| Formula | Space group | Theory | Remark | Theoretical Eg [eV] |
|---|---|---|---|---|
| tetragonal intermetallic Sc3Mg2Hf2Al13 | #99 | r2SCAN | - | 0.00 |
| orthorhombic BaI2·H2O | #62 | r2SCAN | - | 4.21 |
| trigonal UMoO4F4 | #150 | HSE06 | - | 4.55 |
| SnGeS2 | P21/m | HSE06 | - | 1.09 |
| orthorhombic Al4CO4 | #36 | r2SCAN | - | 4.34 |
| tetragonal SrCdClF3 | #129 | r2SCAN | - | 3.24 |
| orthorhombic CrOF | #59 | r2SCAN+U+rVV10 | - | 2.44 |
| rhombohedral rubidium thulium oxide (RbTmO2) | #166 | r2SCAN | 4f levels left out | 4.16 |
| tetragonal copper gallium selenide (CuGa5Se8) | #111 | DD-r2SCANH with spin-orbit coupling | - | 1.64 |
| orthorhombic TlBO3 | #63 | r2SCAN+rVV10 | - | 1.00 |
| AgCdInS3 | P21 | r2SCAN | - | 1.09 |
| Cs2SbF5 | Cmcm | GW (G₀W₀@r2SCAN) | - | 8.12 |
| vacancy-ordered double perovskite Rb2PtBr6 | Fm-3m | HSE06 | - | 2.08 |
| orthorhombic DyRu2SiC | #63 | r2SCAN | 4f levels left out | 0.00 |
| trigonal cadmium zinc chloride (Cd2ZnCl6) | #162 | HSE06 | - | 3.59 |
| orthorhombic CuAlSeS | #26 | HSE06 | - | 2.30 |